Computed values

1. HfNbMo₂C₄ (No. 25): PET-OMAD-S (machine-learned potential) lowest ω_opt(Γ) (< 0 if imaginary) -129.3 cm^-1
2. hexagonal cadmium(II) telluride, strained +4.5% in shear between [112̄0] and [11̄00]: PBEsol lowest ω_opt(Γ) (< 0 if imaginary) 26.15 cm^-1
3. Cs₂Li₂SnO₄ (No. 12): PBEsol lowest ω_opt(Γ) (< 0 if imaginary) 52.17 cm^-1, average electronic part of the relative permittivity 4.138, directionally averaged long-wavelength refractive index 2.034
4. In2Ga2PSb3 (P3m1), +1.6% uniaxial strain along [0001]: r2SCAN lowest ω_opt(Γ) (< 0 if imaginary) 30.35 cm^-1
5. HgZn3Se2Te2 (R3m), +1% uniaxial strain along [1-100]: r2SCAN lowest ω_opt(Γ) (< 0 if imaginary) 19.54 cm^-1
6. Ag₂SnTeO₆ (No. 146): r2SCAN lowest ω_opt(Γ) (< 0 if imaginary) 74.35 cm^-1
7. rock-salt magnesium selenide (No. 225), +1.2% axial strain in the [001] direction: r2SCAN+D3(BJ) lowest ω_opt(Γ) (< 0 if imaginary) 169.3 cm^-1, average electronic part of the relative permittivity 5.757, directionally averaged long-wavelength refractive index 2.399, birefringence (ne − no) 0.008; vs lab value: unstrained MgSe (halite type, Fm-3m): refractive index 2.48 (at 589 nm); unstrained MgSe (rock-salt, Fm-3m): electronic permittivity 5.95
8. ordered LaP₀.₅Sb₀.₅ (No. 123): r2SCAN lowest ω_opt(Γ) (< 0 if imaginary) 61.62 cm^-1
9. Sr3PbO4 (Amm2), +3% biaxial strain in the (100) plane: r2SCAN lowest ω_opt(Γ) (< 0 if imaginary) -98.32 cm^-1, average electronic part of the relative permittivity 4.686, directionally averaged long-wavelength refractive index 2.165
10. VCrIr₃Co₃ (No. 187): MACE-MPA-0 (machine-learned potential) lowest ω_opt(Γ) (< 0 if imaginary) 98.16 cm^-1
11. CaMgZn₂Al (No. 119): r2SCAN lowest ω_opt(Γ) (< 0 if imaginary) 107.6 cm^-1
12. CsCl-type LiPd (No. 221), (111) in-plane biaxial strain of +3%, no out-of-plane cell relaxation: LDA lowest ω_opt(Γ) (< 0 if imaginary) 361.7 cm^-1